Simulation summary

With r2SCAN+rVV10//rev-vdW-DF2, we obtain for the reaction Ru(PhEt)(chd)* → Ru(chd)* + PhEt* on Ru(10-15) precovered with 5.9 O per nm² (1.69 nm² cell, PhEt: ethylbenzene, chd: 1,3-cyclohexadiene) (remark: the same calculation in rev-vdW-DF2 missed its lab check on clean surfaces' barriers; the layer rearranges into a higher form than its reference, and a lower one may exist; the search may have missed a lower arrangement of the layer; the clean surface's value is doubtful) an E_TS(covered) − E_TS(clean), both relative to the gas phase of 2.35 eV.
Calculations on the dissociation of adsorbed (CH3)3CNH2 into adsorbed CH3C(CH2)(CH3)NH2 and H on Mo(110) with 1.7 preadsorbed ethylbenzene molecules per nm² (1.75 nm² cell, PhEt: ethylbenzene) with optB88-vdW//rev-vdW-DF2 (remark: the same calculation in rev-vdW-DF2 missed its lab check on clean surfaces' barriers; the layer rearranges into a higher form than its reference, and a lower one may exist; the search may have missed a lower arrangement of the layer; the clean surface's cell may differ in width) yield an E_TS(covered) − E_TS(clean), both relative to the gas phase of 0.39 eV.
With RPBE//rev-vdW-DF2, we obtain for the reaction Ir(EtCp)(chd)* → Ir(cyclo[C(CHCH3)CHCHCHCH])(chd)* + H* on Ir(211) precovered with 5.5 H per nm² (1.82 nm² cell, chd: 1,3-cyclohexadiene) (remark: the clean surface's value is doubtful) an E_TS(covered) − E_TS(clean), both relative to the gas phase of 2.10 eV.